Simulation summary

monoclinic Zn4Hg2Cd2SeS7 (Pm), +1.5% shear, axes [010] and [001] | PBEsol | effective mass of electrons: 0.09 mₑ
RbKS5 (Cm) | r2SCAN | effective mass of electrons: 0.96 mₑ
monoclinic AgSeO3 (P2_1/m) | EV93 (remark: doubtful) | effective mass of electrons: 4.61 mₑ
trigonal YGeTaO6 (P312), -1% isotropic strain within the (0001) plane | mBJ (remark: doubtful) | effective mass of electrons: 1.01 mₑ